DFT results

Ag2Cs2HfSSe3 (space group P1) by EV93 → mean electron effective mass 0.40 electron masses
ordered Ti0.5Zr0.5S1.5Se0.5 (space group Cm) by HSE06+D3(BJ) → mean electron effective mass 0.54 electron masses
B2GaNP2 (space group P3m1) by rSCAN → mean electron effective mass 0.24 electron masses
Ba4SbAs3O14 (space group C2/m) by r²SCAN+D3(BJ) → mean electron effective mass 0.34 electron masses
AsILi6O5 (space group F-43m) by r²SCAN+D3(BJ)-ATM → mean electron effective mass 0.53 electron masses
Li2NaP2Y (space group P-3m1) by DFT-HSE06 → mean electron effective mass 0.44 electron masses
Br3Cl3Ge2Sr (space group Cm) by DFT-HSE06 (remark: doubtful) → mean electron effective mass 0.72 electron masses
FH5K2MgZn (space group I4mm) by DFT-PBEsol → mean electron effective mass 0.36 electron masses
ordered In0.8Al0.2Sb0.6P0.4 (space group Cm) by HSE03 → mean electron effective mass 0.05 electron masses
IrMgTiTl (space group F-43m) by DFT-r2SCAN → mean electron effective mass 2.02 electron masses
H6LiRuTl (space group P312) by DFT-PBEsol → mean electron effective mass 0.64 electron masses
BiIn4O12Sb3 (space group Pm) by r²SCAN+D4 → mean electron effective mass 0.69 electron masses
AlGaO3SZn (space group P1) by DFT-r2SCAN → mean electron effective mass 0.31 electron masses
CaCsP (space group P4/nmm) by optB88-vdW → mean electron effective mass 0.33 electron masses
Li2SScSe3Y (space group Pm) by DFT-PBEsol (remark: doubtful) → mean electron effective mass 0.47 electron masses
Y2GaAlN4 (space group I-4) by DFT-PBEsol (remark: doubtful) → mean electron effective mass 0.65 electron masses
ScAl4P5 (space group I-4) by HLE17 (remark: doubtful) → mean electron effective mass 1.39 electron masses
Ag2InAlTe4 (space group I-4) by DFT-r2SCAN → mean electron effective mass 0.11 electron masses
KInMoWO8 (space group P3m1) by rMS-RPBEl (remark: doubtful) → mean electron effective mass 3.04 electron masses
CsRbS2 (space group Pmc21) by optB88-vdW → mean electron effective mass 1.51 electron masses
CaPbC4N4S4 (space group C2) by BEEF-vdW → mean electron effective mass 1.02 electron masses
ordered Mg0.25Cd0.5Zn0.25Se (space group P-42m) by DFT (LDA) → mean electron effective mass 0.10 electron masses
AlN6Sc5 (space group Pmmm) by TASK (remark: doubtful) → mean electron effective mass 0.32 electron masses
ordered K0.5Rb0.5AgO2 (space group Amm2) by r²SCAN+D4 → mean electron effective mass 1.24 electron masses
BaSrAuP (space group F-43m) by DFT (LDA) → mean electron effective mass 0.12 electron masses
AcNa2S2Te2Y (space group P2/m) by rVV10 (remark: doubtful) → mean electron effective mass 0.45 electron masses
Ba3SrGe2S8 (space group Pm) by r²SCAN+D3(BJ)-ATM (remark: doubtful) → mean electron effective mass 0.74 electron masses
MgGe3S2Se2 (space group R-3m) by HISS (remark: doubtful) → mean electron effective mass 0.27 electron masses
Bi2O2Sr2Te3 (space group C2/m) by r²SCAN+D4 (remark: doubtful) → mean electron effective mass 0.34 electron masses
Sn3S5Se (space group Cm) by rVV10 (remark: doubtful) → mean electron effective mass 0.36 electron masses
AlAuTe4Zn2 (space group I-42m) by DFT-PBEsol → mean electron effective mass 0.06 electron masses
GaO4V (space group Cmcm) by r²SCAN+D3(BJ) (remark: doubtful) → mean electron effective mass 3.39 electron masses